First-principles data

monoclinic HfO2, interstitial gold, spin magnetic moments of 0 and 1 μB in charge states +1 and 0, respectively | hybrid DFT (HSE06) (remark: one charge is never the lowest (negative U); such values missed their lab check) | Franck–Condon energy EFC in final charge state +1, from the ground-state geometry of initial charge state 0: 1.16 eV | SHR in charge state +1, from the geometry of charge state 0: 31 | accepting-mode phonon energy ħΩ for charge state +1, along the +1/0 configuration coordinate: 32 meV | Franck–Condon energy EFC in final charge state 0, from the ground-state geometry of initial charge state +1: 1.18 eV | SHR in charge state 0, from the geometry of charge state +1: 33 | accepting-mode phonon energy ħΩ for charge state 0, along the +1/0 configuration coordinate: 31 meV
diamond cubic Si (Fd-3m), scandium substitutional, spin magnetic moments of 1 and 0 μB in charge states 0 and -1, respectively | DFT (r2SCAN) (remark: from an extrapolated curve; such values missed their lab check) | Franck–Condon energy EFC in final charge state 0, from the ground-state geometry of initial charge state -1: 0.18 eV | SHR in charge state 0, from the geometry of charge state -1: 16
HfZrO4 (Pc), Ga on Hf's site, net spin 1 μB at charge 0 and 0 μB at charge -1 | hybrid DFT (HSE06) (remark: the same atoms are lower as another defect; from an extrapolated curve; such values missed their lab check) | Franck–Condon energy EFC in final charge state 0, from the ground-state geometry of initial charge state -1: 1.17 eV | SHR in charge state 0, from the geometry of charge state -1: 35
β-Si3N4 (P6_3/m), silicon-on-nitrogen antisite adjacent to a nitrogen monovacancy, 3-fold Si-coordinated N site (mean distance 1.73 Å) and 3-fold Si-coordinated N site (mean distance 1.74 Å), total magnetic moment 1 μB for q = +3 and 0 μB for q = +2 | HISS (remark: the pair isn't bound at some charges; such values missed their lab check) | Franck–Condon energy EFC in final charge state +3, from the ground-state geometry of initial charge state +2: 0.73 eV | SHR in charge state +3, from the geometry of charge state +2: 12 | accepting-mode phonon energy ħΩ for charge state +3, along the +3/+2 configuration coordinate: 49 meV | Franck–Condon energy EFC in final charge state +2, from the ground-state geometry of initial charge state +3: 0.79 eV | SHR in charge state +2, from the geometry of charge state +3: 13 | accepting-mode phonon energy ħΩ for charge state +2, along the +3/+2 configuration coordinate: 52 meV
wurtzite GaN (P63mc), Co on Ga's site, net spin 5 μB at charge +1 and 4 μB at charge 0 | HISS (remark: such values missed their lab check) | Franck–Condon energy EFC in final charge state +1, from the ground-state geometry of initial charge state 0: 0.41 eV | SHR in charge state +1, from the geometry of charge state 0: 6.9 | accepting-mode phonon energy ħΩ for charge state +1, along the +1/0 configuration coordinate: 49 meV | Franck–Condon energy EFC in final charge state 0, from the ground-state geometry of initial charge state +1: 0.44 eV | SHR in charge state 0, from the geometry of charge state +1: 7.2 | accepting-mode phonon energy ħΩ for charge state 0, along the +1/0 configuration coordinate: 52 meV
α-quartz SiO2, iron-on-silicon substitution, N↑ − N↓ equivalent to 4 μB at q = 0 and 5 μB at q = -1, higher-lying local minimum at q = -1 | DD-r²SCAN (remark: such values missed their lab check) | Franck–Condon energy EFC in final charge state 0, from the ground-state geometry of initial charge state -1: 1.07 eV | SHR in charge state 0, from the geometry of charge state -1: 27 | accepting-mode phonon energy ħΩ for charge state 0, along the 0/-1 configuration coordinate: 31 meV | Franck–Condon energy EFC in final charge state -1, from the ground-state geometry of initial charge state 0: 1.39 eV | SHR in charge state -1, from the geometry of charge state 0: 33 | accepting-mode phonon energy ħΩ for charge state -1, along the 0/-1 configuration coordinate: 35 meV
InGaZnO4 (P2/m), aluminum-on-zinc substitution adjacent to an oxygen monovacancy, ordered cation arrangement, at the O site with 3 In and 1 Zn nearest neighbours, mean distance 2.12 Å, net magnetization 1 μB in charge state +2 and 0 μB in charge state +1, metastable structure in charge state +1 | DD-r²SCAN (remark: one charge is never the lowest (negative U); the pair isn't bound at some charges; such values missed their lab check) | Franck–Condon energy EFC in final charge state +2, from the ground-state geometry of initial charge state +1: 1.01 eV | SHR in charge state +2, from the geometry of charge state +1: 39 | accepting-mode phonon energy ħΩ for charge state +2, along the +2/+1 configuration coordinate: 21 meV | Franck–Condon energy EFC in final charge state +1, from the ground-state geometry of initial charge state +2: 0.79 eV | SHR in charge state +1, from the geometry of charge state +2: 28 | accepting-mode phonon energy ħΩ for charge state +1, along the +2/+1 configuration coordinate: 22 meV
4H-SiC, silicon interstitial, N↑ − N↓ equivalent to 0 μB at q = +4 and 1 μB at q = +3, higher-lying local minimum at q = +3 | DFT (r2SCAN) (remark: one charge is never the lowest (negative U); an unsure charge correction; from an extrapolated curve; such values missed their lab check) | Franck–Condon energy EFC in final charge state +3, from the ground-state geometry of initial charge state +4: 0.26 eV | SHR in charge state +3, from the geometry of charge state +4: 3.7
β-Ga2O3, arsenic-on-oxygen substitution, O sublattice position coordinated by 3 Ga atoms, mean separation 1.91 Å, total spin magnetization 0 μB (charge state +1), 1 μB (charge state 0), metastable state of the +1 defect | DD-r²SCAN (remark: a lower electronic state was found; one charge is never the lowest (negative U); such values missed their lab check) | Franck–Condon energy EFC in final charge state +1, from the ground-state geometry of initial charge state 0: 1.82 eV
alpha-Al2O3 (R-3c), Sb on Al's site, net spin 0 μB at charge 0 and 1 μB at charge -1 | HISS (remark: such values missed their lab check) | Franck–Condon energy EFC in final charge state 0, from the ground-state geometry of initial charge state -1: 1.84 eV | SHR in charge state 0, from the geometry of charge state -1: 52 | accepting-mode phonon energy ħΩ for charge state 0, along the 0/-1 configuration coordinate: 30 meV | Franck–Condon energy EFC in final charge state -1, from the ground-state geometry of initial charge state 0: 2.20 eV | SHR in charge state -1, from the geometry of charge state 0: 71 | accepting-mode phonon energy ħΩ for charge state -1, along the 0/-1 configuration coordinate: 27 meV